DFT results

Task: estimate the DFT-r2SCAN result for TiNbCo5Al in #25.
Answer: density of states within about 0.4 eV of the Fermi level 0.757 states/eV per atom

Task: estimate the DFT (LDA) result for Be substituting for Cu in Cu in Fm-3m (6.25% Be).
Answer: density of states within about 0.4 eV of the Fermi level 0.291 states/eV per atom